DFT results

According to r²SCAN, a Ga atom (neighbours O at 1.80, 1.85, 1.87 and 1.99 Å; nearest metal Zn at 2.86 Å; 2.53 Å from the defect) at an O vacancy (charge +2; the missing O was bonded to 1 In, 1 Ga and 1 Zn; nearest metals In at 1.8 Å, Zn at 2.1 Å, Ga at 2.5 Å, Zn at 2.8 Å and Zn at 3.1 Å) in a-InGaZnO4 (low density, 5.24 g/cc) (remark: not checked against measurements; a learned potential made the glass; includes a lasting rearrangement of the glass; without the cell's charged background, about 0.2 eV higher per unit of positive charge; with the core hole its sign may differ) has an initial-state ΔBE(Ga 1s) vs. the Ga mean in the defect-free film of 0.56 eV and an initial-state Ga 1s core-level binding energy shift relative to the same atom in the defect-free structure of 0.77 eV.